Simulation summary

r²SCAN+rVV10 gives C10H12ClNO3 in P2_1, monoclinic a volume per atom of 9 A^3/atom.

r2SCAN predicts that RhIrCu in P63mc has a computed fundamental gap including spin–orbit effects of 0.00 eV.